First-principles data

cubic RbKHgTe (F-43m), substitutional lithium impurity at the potassium site, 1 in 8
functional: r²SCAN
unit-cell parameter a: 8.436 angstrom
doped-site bond distance d_avg, averaged over the 8 nearest neighbours: 3.409 angstrom
relative variation of the volume per atom: -1.248 %

SrPuO4 (R-3m), N substituting for O (4-fold site), 1 in 16
functional: GGA-PBEsol
unit-cell parameter a: 3.895 angstrom
unit-cell edge length c: 18.15 angstrom
mean separation between the doped site and its nearest neighbour (NN): 1.803 angstrom
relative variation of the volume per atom: 0.024 %

chalcopyrite CuBSe2, substitutional gallium impurity at the boron site, 1 in 8
functional: r²SCAN
unit-cell parameter a: 5.323 angstrom
unit-cell edge length c: 9.867 angstrom
doped-site bond distance d_avg, averaged over the 4 nearest neighbours: 2.377 angstrom
relative variation of the volume per atom: 3.422 %

rhombohedral BaAg3Te3 (R-3), substitutional iodine impurity at the tellurium site, 1 in 12
functional: r²SCAN
unit-cell parameter a: 8.037 angstrom
unit-cell edge length c: 24.30 angstrom
relative variation of the volume per atom: 1.683 %